DFT results

Zr4WC5 (R-3m), Ta substituting for Zr (site 1 of 2), 1 in 16 by PBE => substitutional energy 0.4 eV
β-brass (CuZn), niobium-for-zinc substitution (Nb$_{Zn}$), substituted fraction x = 1/16 by PET-OMAD-S (machine-learned potential) => substitutional energy 1.4 eV
rhombohedral Y$_2$CoAgSb$_2$ (R3m, no. 160), gold-for-silver substitution (Au$_{Ag}$), substituted fraction x = 1/4 by PBEsol => substitutional energy -0.8 eV
rhombohedral indium gallium zinc oxide (InGaZnO$_4$) (R3m, no. 160), cadmium-for-gallium substitution (Cd$_{Ga}$), substituted fraction x = 1/4 by r2SCAN (remark: doubtful: it includes the strain energy of another functional's geometry) => substitutional energy 4.1 eV